Simulation summary

| Crystal | Space group | Case | Method | Remark | Energy of the overall reaction per atom removed [eV] |
|---|---|---|---|---|---|
| bulk solid phase of Al₂O₃ | R-3c | etch reaction 1/2 Al2O3(s) + 3 CH3OH(g) → Al(OCH3)3(g) + 1.5 H2O(g) | RPBE//r2SCAN+rVV10 | only r2SCAN+rVV10 has a lab check's verdict | 1.51 |